Computed values

formula  space group  case  functional  result
(100)-oriented HZO surface  Cmmm  O termination above HfZrO2  r2SCAN  filled surface states above valence top 0.17 eV; empty surface states below conduction bottom 0.24 eV; tensile surface stress averaged over directions 1.2 N/m
Ni3GeS4  C2  (100) surface, ending in NiGe over S and, on the other side, ending in S over S and 2 Ni  r2SCAN  mean surface energy 0.78 J/m²; mean tensile surface stress averaged over directions -0.1 N/m